First-principles data

Formula & Symmetry & Case & Functional & Remark & Result \\
\hline
diamond-cubic Ge & Fd-3m & Mn on Ge's site, at the measured lattice, charge -2, spin 5/2, about Td symmetry, nucleus: Ge with 4 Ge at 2.44 to 2.45 Å, 6.19 Å from the atom with the most spin, mean of 12 alike & DD-PBE0 on HSE06 geometries & the isotropic part lacks core polarization & isotropic component of the germanium-73 hyperfine tensor -2.05 MHz; anisotropic ⁷³Ge hyperfine coupling constant b (A∥ = a + 2b) -0.11 MHz \\
a-InGaO (In:Ga = 1:1) & - & O atom (neighbours Ga at 1.82 Å (which has 4 O), Ga at 1.89 Å (4 O), In at 2.18 Å (6 O); 3.84 Å from the defect) at an O vacancy holding one H (charge +1; as H on metal; the missing O was bonded to 1 In and 2 Ga; nearest metals Ga at 1.6 Å, In at 2.2 Å, Ga at 2.8 Å, In at 3.4 Å and Ga at 3.6 Å) & r²SCAN ΔSCF & not checked against measurements; a learned potential made the glass; includes a lasting rearrangement of the glass; without the cell's charged background, about 0.2 eV higher per unit of positive charge & O 1s core-level binding energy shift relative to the O average in the defect-free film -0.15 eV \\
4H-SiC & P63mc & phosphorus–titanium defect pair (P_Si–Ti_Si), 4H polytype, charge 0, spin 1/2, on the quasi-cubic site of Si and the quasi-cubic site of Si, about C1 symmetry, nucleus: Si with 4 C at 1.84 to 1.89 Å, 3.09 Å from the atom with the most spin & r²SCAN on HSE06 geometries & - & ∫(ρ↑ − ρ↓) dV over the atom's Voronoi cell 0.013 electrons \\
gaseous acnac & - & name: the neutral radical of the 4-methylamino-3-penten-2-onato ligand & binary-encounter-Bethe (BEB) theory on G0W0 levels//ωB97X-D3(BJ) & this method missed its lab check & peak electron-impact total ionization cross section (TICS) 19.0 Å² \\
hydrolysis of the Hf-O bond of HfF3-OSi(OH)3 under acidic conditions with H3O⁺ in aqueous solution (cluster model of a silicate of Hf) & - & 3 further explicit waters, etchant at 1 mol/L, hydrolysis & ωB97M-V/SMD//B3LYP-D4 & this method missed its lab check; includes the metal's uptake of water; the metal may hold too few waters; forms with a further bridge, which can be much lower, were left out & ΔE‡ for Hf–O cleavage relative to separated reactants -129.1 kJ mol⁻¹ \\
alpha-cristobalite SiO2 (101) surface carrying 4.9 × 10¹⁴ single silanols/cm² & - & band of the antisymmetric deformation of CH3 bonded to Si (6 modes per cell) at the reacting site before the step O-SiMe3* + MgCp2 → O-Mg(C5H5)* + Si(C5H5)Me3 (earlier: SiMe3(NMe2) binds at O-H and loses NMe2 as HNMe2), 1.6 nm² cell & DFT (PBEsol) & not checked against measurements; rough, from few k-points & infrared band strength per cell, summed over the two in-plane axes 6.4 km/mol \\
gas-phase dissociative electron attachment e⁻ + PtCl2(cod) → PtCl2⁻ + cod & - & cod: 1,5-cyclooctadiene & r²SCAN-D4//ωB97X-D3(BJ) & not checked against measurements & E_th (thermochemical, 0 K) 0.15 eV \\
the reaction N2H4* → 2 NH2* on Ru(10-15) precovered with 8.9 O per nm² & - & 1.35 nm² cell & harmonic transition-state theory on optB88-vdW//rev-vdW-DF2 & the same calculation in rev-vdW-DF2 missed its lab check on clean surfaces' barriers; the layer rearranges into a higher form than its reference, and a lower one may exist; the search may have missed a lower arrangement of the layer & log10 of the rate constant of the forward reaction in s⁻¹ at 200 °C 5.7; log10 of the rate constant of the forward reaction in s⁻¹ at 300 °C 7.1; log10 of the rate constant of the forward reaction in s⁻¹ at 400 °C 8.1; log10 of the backward rate constant in site⁻¹ s⁻¹ at 300 °C and unit coverages -6.4 \\
gaseous EtPO3H2 & - & name: ethylphosphonic acid & binary-encounter-Bethe (BEB) theory on G0W0 levels//ωB97X-D3(BJ) & not checked against measurements & total electron-impact ionization cross section at 12 eV 0.112 Å²; total electron-impact ionization cross section at 15 eV 1.07 Å²; total electron-impact ionization cross section at 20 eV 3.83 Å²; total electron-impact ionization cross section at 30 eV 8.34 Å²; total electron-impact ionization cross section at 50 eV 12.5 Å²; total electron-impact ionization cross section at 70 eV 13.8 Å² \\
clean anatase TiO2 (101) surface & - & reaction Si2Cl6 → SiCl3* + SiCl3* (dissociative adsorption; SiCl3 = trichlorosilyl), 1.16 nm² cell & transition-state theory on r²SCAN+rVV10 & this method missed its lab check on barriers & log10(r/s⁻¹) per free site from the gas at 1 Torr and 100 °C -6.4; log10(r/s⁻¹) per free site from the gas at 1 Torr and 200 °C -5.2; log10(r/s⁻¹) per free site from the gas at 1 Torr and 300 °C -4.4; log10(r/s⁻¹) per free site from the gas at 1 Torr and 400 °C -3.8; decadic logarithm of the unimolecular rate constant (s⁻¹) for reaction of the adsorbed complex at 100 °C -3.7; decadic logarithm of the unimolecular rate constant (s⁻¹) for reaction of the adsorbed complex at 200 °C -0.2 \\
layer of (001)-oriented m-HfO2 with an amorphous SiO2 underlayer & - & O atom (bonded to 2 Si at 1.63 Å and 1 Hf at 2.79 Å; 4.2 Å from the defect's centre; 1.7 Å into the amorphous SiO2 from the interface) at an O vacancy (charge +2; 0.6 Å into the amorphous SiO2 from the interface) in a stack & PBEsol ΔSCF on HSE06 geometries & atoms' shifts narrowly missed their lab check; one small model of the interface & XPS binding-energy shift of O 1s from the same atom's defect-free value 2.29 eV; O 1s binding-energy shift excluding final-state screening, vs. the same atom with no defect 1.77 eV; O 1s chemical shift due to final-state effects, relative to the same atom in the defect-free system 0.52 eV \\
wurtzite GaN & P63mc & indium–manganese defect pair (In_Ga–Mn_Ga), charge -1, spin 5/2, about Cs symmetry, nucleus: Mn with 4 N at 2.06 to 2.07 Å, part of the defect and with the most spin & PBEsol on HSE06 geometries & - & ∫(ρ↑ − ρ↓) dV over the atom's Voronoi cell 4.332 electrons \\
gas-phase dissociative ionization e⁻ + Sc(OEt)3 → Sc(OEt)2⁺ + OEt + 2 e⁻ & - & - & ωB97M-V//ωB97X-D3(BJ) & not checked against measurements; a structure keeps a stray imaginary mode & E_th (thermochemical, 0 K) 10.40 eV \\
monoclinic HfO2 & - & magnesium–zirconium defect pair (Mg_Hf–Zr_Hf), charge -1, spin 1/2, about C1 symmetry, nucleus: Hf with 7 O at 2.03 to 2.21 Å, 2.16 Å from the atom with the most spin & DD-PBE0 on HSE06 geometries & this charge is never the stable one; the isotropic part lacks core polarization & ¹⁷⁷Hf isotropic hyperfine parameter a_iso -19.1 MHz; ¹⁷⁷Hf anisotropic hyperfine parameter b (A∥ = a + 2b) -0.84 MHz \\
HfZrO4 & Pc & tungsten atom occupying a hafnium lattice site (W_Hf), polar orthorhombic phase, Hf and Zr in alternate (001) planes, charge +1, spin 1/2, about C1 symmetry, nucleus: O with 1 W at 2.00 Å, 2 Zr at 2.16 to 2.27 Å and 1 Hf at 2.37 Å, 2.0 Å from the atom with the most spin & PBEsol on HSE06 geometries & - & isotropic part of the ¹⁷O hyperfine tensor 2.03 MHz; anisotropic ¹⁷O hyperfine coupling constant b (A∥ = a + 2b) -3.87 MHz; ¹⁷O quadrupolar coupling constant C_Q -2.48 MHz; ∫(ρ↑ − ρ↓) dV over the atom's Voronoi cell 0.029 electrons \\
zinc-blende ZnSe & - & fluorine atom occupying a selenium lattice site (F_Se), charge +1, F relaxed off the site, no free-carrier scattering, 1e20 defects/cm³ & HSE06 (partly with r²SCAN force constants) + T-matrix and Boltzmann transport & the same calculation in r2SCAN missed its lab check on dopants that give free carriers & mean inverse phonon lifetime at 0.5 THz from the defect mass difference alone 0.015 ns⁻¹; mean inverse phonon lifetime at 1 THz from the defect mass difference alone 0.26 ns⁻¹; mean inverse phonon lifetime at 1.5 THz from the defect mass difference alone 1.5 ns⁻¹; mean inverse phonon lifetime at 2 THz from the defect mass difference alone 6.9 ns⁻¹; mean inverse phonon lifetime at 3 THz from the defect mass difference alone 21 ns⁻¹ \\
adsorbed diethylzinc on clean IrO2(110) & - & coverage 0.83 per nm², intact & vdW-DF2 & the thin slab distorts; at best metastable, as a reacted form is lower in r2SCAN+rVV10 & shortest Zn(adsorbate)-O(surface) bond length 2.07 Å \\
rock-salt MgO & - & germanium atom occupying a magnesium lattice site (Ge_Mg), neutral & r²SCAN + T-matrix & not checked against measurements & frequency of the lowest phonon-scattering resonance, sharp or broad, determined from scattering phase shifts 4.4 THz \\
a shorted capacitor of wurtzite Zn0.67Mg0.33O (0001) between Pd(111) electrodes & - & 8 cation planes thick, ordered alloy with zigzag chains of the rarer cation, fcc Pd strained to fit the film, abrupt single-domain model & r²SCAN+rVV10 & the same calculation in HSE06 missed its lab check; sensitive to spin & electron barrier height for polarization directed away from the interface 0.69 eV; electron barrier height for polarization directed toward the interface 0.85 eV; hole Schottky barrier height with polarization pointing away from the interface 1.45 eV; hole barrier height for polarization directed toward the interface 1.30 eV \\
bare Pt(111) surface & - & surface Pt atom (bonded to H and 9 Pt; level with the adsorbate-free surface's top heavy atom; one of 3 alike) beside the adsorbed product of the step SiHMe3 → SiMe3* + H*, coverage 0.94 per nm² & r²SCAN on r²SCAN+rVV10 geometries & the program warned about the relaxation's electronic state; the product may have lower forms & Bader atomic charge q(Pt) in the electronic ground state -0.03 e; atoms-in-molecules (AIM) charge on Pt with the core vacancy present and its charge counted 0.04 e \\
monoclinic YAl3N4 & Cm & lithium atom occupying an yttrium lattice site (Li_Y), an ordered alloy & r2SCAN meta-GGA & - & nearest-neighbor Li-N distance (charge state +2) 1.87 Å; off-centre displacement of the Li atom at charge +2 0.51 Å; nearest-neighbor Li-N distance (charge state +1) 1.90 Å; off-centre displacement of the Li atom at charge +1 0.47 Å; nearest-neighbor Li-N distance (charge state 0) 1.93 Å; off-centre displacement of the Li atom at charge 0 0.40 Å \\
a-In–Ga–Zn–O with cation ratio In:Ga:Zn = 5:1:6 & - & Zn atom (bonded to 4 O; 3.48 Å from the defect) at interstitial H (charge -1; as a hydroxyl; nearest metals In at 2.7 Å, Zn at 2.7 Å, Ga at 2.8 Å, Zn at 2.8 Å and Zn at 3.3 Å) & HSE06 on r²SCAN geometries & such values missed their lab check; a learned potential made the glass; it may ionize in a larger cell; metals trap two of the electrons, and in HSE06 such forms are almost never as stable as charge +1 & QCC C_Q for Zn-67 19.3 MHz \\
aqueous reaction HF + C6H5F3Si (SMILES F[Si](F)(F)c1ccccc1) → SiF4 + C6H6 (SMILES c1ccccc1) & - & undissociated molecules at 1 mol/L in pure water, no explicit solvent & PBE0-D3(BJ)/SMD//B3LYP-D4 & checked against only a few measurements; the continuum hydrates HF too weakly & reaction free energy at 25 °C -104.6 kJ mol⁻¹ \\
zinc-blende ZnS & F-43m & lanthanum interstitial (La_i), in the lowest form on its migration path & DFT (PBEsol) & not checked against measurements & ΔV_rel (q = +3, E_F = E_V) 43.7 Å³; relaxation volume ΔV_rel of the +3 charge state, Fermi energy at the conduction band edge 69.9 Å³ \\